r2SCAN+rVV10 run on hydroxyl-terminated wurtzite ZnO(0001) with bridging OH at a surface density of 5.6 nm⁻², S atom (in CH3O3S; bonded to 3 O and C) of the adsorbed product of the step OH* + MeSO3H → O3SMe* + H2O, adsorbed at a surface density of 0.92 × 10¹⁴ per cm² (remark: the slab has an unscreened polarization field; the product may have lower forms) finished: bond length S-O = 1.47 Å, bond length S-C = 1.76 Å, height above the adsorbate-free surface's top heavy atom = 1.1 Å